DFT results

- CuLi4 (I4/m): r2SCAN+SOC volume 15.9 Å³ per atom
- Rh2NiInB (P4/mmm): TM volume 13.0 Å³ per atom
- FePd2SeS (Ima2): PET-OMat-S (machine-learned potential) volume 15.4 Å³ per atom
- PtNiCu6 (C2/m): r²SCAN volume 11.9 Å³ per atom